Calculations on electrons as charge carriers in PdSb₂S₄ in P2₁/c with r2SCAN with spin–orbit coupling (remark: The undoped crystal's own electrons and holes change the coefficient by 10 μV/K or more up to 10¹⁹ per cm³ at 900 K, and the second set's often at heavier doping and lower temperature too. Those values hang on the gap, and on giving electrons and holes the same relaxation time. r2SCAN usually makes a gap too narrow. HSE06 gives these bands a gap of 1.40 eV) yield a Seebeck coefficient α for a doping density of 1e+18/cm³ at room temperature of -594 uV/K, a Seebeck coefficient α for a doping density of 1e+19/cm³ at room temperature of -397 uV/K, a Seebeck coefficient α for a doping density of 1e+20/cm³ at room temperature of -212 uV/K and a Seebeck coefficient α for a doping density of 1e+21/cm³ at room temperature of -86 uV/K.
Calculations on AgC₃N₂H₆S in P-1 with r2SCAN and r2SCAN+rVV10 yield a maximum polar LO phonon wavenumber of 3497 cm^-1.
With r2SCAN, we obtain for orthorhombic yttrium nickelate a magnetization M of 0.20 μB per atom.
With r2SCAN, we obtain for ordered Cd₀.₇₅Zn₀.₂₅S in P-43m an averaged Cd self-IFC of 97 N/m, an averaged Zn self-IFC of 97 N/m and an averaged S self-IFC of 131 N/m.
With r2SCAN, we obtain for copper(II) tantalate in P-1 (T/K = 600) a frequency at 50% cumulative lattice thermal conductivity of 64 cm^-1 and a frequency at 90% cumulative lattice thermal conductivity of 292 cm^-1.
With r2SCAN+U, we obtain for CrVAsO₆ in P4₂nm (T/K = 600) an intragranular κ_lat along the a axis (grain size 100 nm) of 7.5 W m⁻¹ K⁻¹, a b-axis lattice thermal conductivity of a single 100 nm grain of 7.5 W m⁻¹ K⁻¹ and an intragrain lattice thermal conductivity along c for a grain size of 100 nm of 8.4 W m⁻¹ K⁻¹.
Calculations on SnTaV₃O₁₂ in R3c with r2SCAN yield a wavenumber of the most intense infrared band of 695 cm^-1, an absolute infrared intensity of the most intense band of 6523 km/mol, a total IR intensity of 28646 km/mol and a maximum polar LO phonon wavenumber of 1054 cm^-1.
With r2SCAN with spin–orbit coupling, we obtain for CdS in P63mc an intrinsic Seebeck coefficient at 900 K with DOS scattering of -881 uV/K.
Calculations on ZnNiPtO₄ in Imma with r2SCAN+U yield an RMS atomic displacement (Pt, a axis, 298 K) of 0.056 Å, a √⟨u_b²⟩ of Pt at 298 K of 0.047 Å, a square root of the c-axis mean-square displacement (MSD) of Pt at 298 K of 0.053 Å, an RMS atomic displacement (O, a axis, 298 K) of 0.073 Å, a √⟨u_b²⟩ of O at 298 K of 0.067 Å and a square root of the c-axis mean-square displacement (MSD) of O at 298 K of 0.071 Å.
Calculations on silver indium diselenide in R-3m with r2SCAN with spin–orbit coupling (remark: The undoped crystal's own electrons and holes change the coefficient by 10 μV/K or more up to 10²¹ per cm³ at 300 K, up to 10²¹ at 600 K and up to 10²¹ at 900 K, and the second set's often at heavier doping and lower temperature too. Those values hang on the overlap, and on giving electrons and holes the same relaxation time. r2SCAN can close a real gap. HSE06 gives these bands a gap of 0.15 eV) yield an intrinsic thermopower at room temperature of 33 uV/K, an intrinsic thermopower at 600 K of 38 uV/K and an intrinsic thermopower at 900 K of 34 uV/K.
With HSE06, we obtain for Y₂CoPtO₆ in P2₁/c an electronic dielectric constant of 5.17, a refractive index of 2.27, an optical birefringence of 0.061, a R (below E_g) of 0.151 and an electronic contribution to the polarizability of 16.1 Å³ per formula unit.
Calculations on Ti₄AuInN₂ in P-6m2 with r2SCAN yield a superconducting T_c for a Coulomb pseudopotential of 0.10 of 0.72 K and a superconducting T_c for a Coulomb pseudopotential of 0.16 of 0.00 K.